SCAN predicts that W3MoGe3Si5 [Cm, monoclinic] ([001] axis strained uniaxially by -0.8%) has a density of states within about 0.4 eV of the Fermi energy of 0.140 states/eV per atom.
DFT-PBEsol gives KLaHf2O6 [P4/mmm, tetragonal] a softest optical mode frequency at q = 0 (negative if unstable) of -60.23 1/cm, an average high-frequency dielectric constant of 4.606, a zero-frequency electronic refractive index (directional average) of 2.146 and a signed birefringence (nε − nω) of -0.037.